Q: What does r²SCAN+U give for FePd2F8 (C2/m) (remark: metallic, and in good metals electrons carry most of the heat)?
A: The bulk modulus divided by modulus of rigidity is 2.37, the longitudinal sound velocity is 4.11 km/s, the v_t is 2.14 km/s, the Debye velocity is 2.39 km/s, the Debye temperature is 304 K and the lower limit of lattice thermal conductivity is 0.85 W m⁻¹ K⁻¹.

Q: What does r²SCAN+rVV10 give for C16H15NO2 (P-1)?
A: The bulk modulus divided by modulus of rigidity is 2.36, the longitudinal sound velocity is 3.46 km/s, the v_t is 1.80 km/s, the Debye velocity is 2.01 km/s, the Debye temperature is 286 K and the lower limit of lattice thermal conductivity is 0.89 W m⁻¹ K⁻¹.